When CdAlAsSe [R3m] is calculated with DFT-HSE06, the calculated least direct gap is 2.02 eV and the calculated band gap with spin-orbit coupling is 1.90 eV.